PET-OMAD-S (machine-learned potential) run on Y2GaScN4 (Cmmm, No. 65) finished: wavenumber of the lowest-lying optical phonon at the Brillouin zone centre (negative if imaginary) = -102.4 cm^-1
PBEsol run on In2O3 (C2/m) finished: wavenumber of the lowest-lying optical phonon at the Brillouin zone centre (negative if imaginary) = 43.99 cm^-1
PBEsol run on GaMn5 (Cmmm, No. 65) finished: wavenumber of the lowest-lying optical phonon at the Brillouin zone centre (negative if imaginary) = 180.1 cm^-1
PET-MAD-S 1.6+D3(BJ) (machine-learned potential) run on IrTeBr (P3m1, No. 156) finished: wavenumber of the lowest-lying optical phonon at the Brillouin zone centre (negative if imaginary) = 117.7 cm^-1, mean κ_lat (T = 300 K) = 13.89 W/m·K, lattice thermal conductivity perpendicular to the c axis at 300 K = 20.26 W/m·K, lattice thermal conductivity κL along c at 300 K = 1.147 W/m·K, orientation-averaged phonon thermal conductivity at 300 K for isotopically pure material = 14.07 W/m·K